Computed values

[DFT (PBEsol)] Sn4PbHgSe6 (C2/m): density of states within about 0.4 eV of the Fermi level = 0.274 states/eV per atom
[WC] Pd2Pt7AuAg (Cm), ε_biax = -0.5% in the (010) plane: density of states within about 0.4 eV of the Fermi level = 1.323 states/eV per atom
[DFT (r2SCAN)] Cu8Ag3 (C2/m): density of states within about 0.4 eV of the Fermi level = 0.278 states/eV per atom
[hybrid DFT (HSE06)] Sr3Ta2TiO9 (P-3m1), -2.4% axial strain along [11-20] at fixed cross-section: density of states within about 0.4 eV of the Fermi level = 0.188 states/eV per atom, energy relative to the unstrained cell = 7.518 meV/atom, uniaxial stress, positive in tension = -8.175 GPa
[hybrid DFT (HSE06)] Ti3NbSiC2 (Cmcm): density of states within about 0.4 eV of the Fermi level = 0.287 states/eV per atom
[r2SCAN+D3(BJ)] WSeTe (P-1), C2/m configuration: density of states within about 0.4 eV of the Fermi level = 0.237 states/eV per atom
[DFT (PBEsol)] Ti3Ni4 (R-3), P = 6 GPa: density of states within about 0.4 eV of the Fermi level = 0.873 states/eV per atom
[mTASK] Sn3Ge2C7 (P3m1): density of states within about 0.4 eV of the Fermi level = 0.037 states/eV per atom
[DFT (PBEsol)] Mg6ZnAl (Cmmm), Cmmm order: density of states within about 0.4 eV of the Fermi level = 0.396 states/eV per atom, energy relative to the P4/mmm order = 1.430 meV/atom
[v2-sregTM] Ba2Nb5O9 (P4/mmm): density of states within about 0.4 eV of the Fermi level = 0.198 states/eV per atom
[DFT (PBEsol)] Mo5CrN6 (C2/m): density of states within about 0.4 eV of the Fermi level = 0.580 states/eV per atom, spin polarisation near the Fermi level = 13.22 %, largest spin moment on one atom = 2.330 μB
[DFT (LDA)] V2Sn2S3Se5 (P3m1), spin polarization neglected: density of states within about 0.4 eV of the Fermi level = 0.614 states/eV per atom
[PBEsol+SOC] SnW3Se5Te3 (P3m1), constrained to the VW3Se5Te3 lattice: density of states within about 0.4 eV of the Fermi level = 0.510 states/eV per atom
[DFT (PBEsol)] PtCo5Al6 (Cmmm), P = 4 GPa: density of states within about 0.4 eV of the Fermi level = 0.502 states/eV per atom, spin polarisation near the Fermi level = 19.45 %, largest spin moment on one atom = 0.301 μB
[DFT (PBEsol)] VPd4Au3 (Fmmm): density of states within about 0.4 eV of the Fermi level = 0.778 states/eV per atom, largest spin moment on one atom = 1.312 μB
[DFT (PBEsol)] Cd3Y4Fe2 (P2/m), spins alternating (010) planes: density of states within about 0.4 eV of the Fermi level = 0.954 states/eV per atom, largest spin moment on one atom = 1.064 μB
[DFT (r2SCAN)] MnPb4 (Fmmm), constrained to the MnSn4 lattice: density of states within about 0.4 eV of the Fermi level = 0.503 states/eV per atom, largest spin moment on one atom = 3.571 μB
[DFT (r2SCAN)] HfTi2Cr2N5 (R-3m) (remark: not the ground state): density of states within about 0.4 eV of the Fermi level = 0.299 states/eV per atom, spin polarisation near the Fermi level = -12.28 %, largest spin moment on one atom = 2.392 μB
[GAM] Pb3Nb2HfO9 (P-3m1): density of states within about 0.4 eV of the Fermi level = 0.358 states/eV per atom
[hybrid DFT (HSE06)] AgRu2Al3In (Amm2), ε_biax = +3.6% in the (001) plane: density of states within about 0.4 eV of the Fermi level = 0.226 states/eV per atom
[DFT (LDA)] ordered PtSe1.8Te0.2 (Cm), ε_[001] = -3.6%, uniaxial: density of states within about 0.4 eV of the Fermi level = 0.299 states/eV per atom
[v2-sregTM] C10H8Cl2AgI2N2 (P-1): density of states within about 0.4 eV of the Fermi level = 0.110 states/eV per atom
[rMS-RPBEl] Mn2NbVO8 (P2/m): density of states within about 0.4 eV of the Fermi level = 0.343 states/eV per atom, spin polarisation near the Fermi level = 23.28 %, largest spin moment on one atom = 2.995 μB
[AM05] LiTaO2 (P3m1), P3m1 order with 38% unlike pairs: density of states within about 0.4 eV of the Fermi level = 0.264 states/eV per atom
[DFT (r2SCAN)] V3MnGa2C2 (P3m1): density of states within about 0.4 eV of the Fermi level = 0.454 states/eV per atom, spin polarisation near the Fermi level = -19.41 %, largest spin moment on one atom = 2.872 μB
[DFT (PBEsol)] Sc6AsP2Sb3 (C2/m), ε_biax = -0.5% in the (010) plane: density of states within about 0.4 eV of the Fermi level = 0.271 states/eV per atom, energy relative to the unstrained cell = 0.491 meV/atom, mean in-plane stress, positive in tension = -0.761 GPa
[DFT (r2SCAN)] Cu6Hf2TaAs6 (P-31m): density of states within about 0.4 eV of the Fermi level = 0.334 states/eV per atom
[hybrid DFT (HSE06)] W5MoN6 (P3m1), ε_biax = +1% in the (0001) plane: density of states within about 0.4 eV of the Fermi level = 0.566 states/eV per atom
[MS-B86bl] La8Cu2Ag (C2/m), (010) plane strained biaxially by -2.4%, remaining dimensions unchanged: density of states within about 0.4 eV of the Fermi level = 1.020 states/eV per atom
[hybrid DFT (HSE06)] HfTi2Si3 (C2): density of states within about 0.4 eV of the Fermi level = 0.306 states/eV per atom
[DFT (PBEsol)] Nb2Co3NiSi6 (R3m): density of states within about 0.4 eV of the Fermi level = 0.384 states/eV per atom
[BEEF-vdW] PtFe6Ni7 (P4/mmm), P = 6 GPa (remark: doubtful: the average over energy may be far from the value at the Fermi level itself, and can even change the other way): density of states within about 0.4 eV of the Fermi level = 0.852 states/eV per atom